Calculated properties

Q: What does rev-vdW-DF2 give for gaseous Zr(C9H20N3)2Cl2 (C9H20N3 has SMILES CCN=C([N-]C(C)(C)C)N(C)C) (from the crystal with space group P21/c, 4 formula units per primitive cell, an ordered model of a disordered crystal)?
A: The dipole moment is 7.44 D, the mean Zr-Cl bond length is 2.433 Å and the mean Zr-N bond length is 2.235 Å.

Task: estimate the PBE0-D3(BJ) result for gaseous ZrCl2 (remark: a ground state's spin is unsure).
Answer: dipole moment 1.77 D, HOMO energy -5.70 eV, calculated HOMO-LUMO gap 2.91 eV, zero-point energy 4.9 kJ/mol, standard entropy at 298 K 310 J/(mol K) and harmonic wavenumber of the strongest infrared band 402 cm-1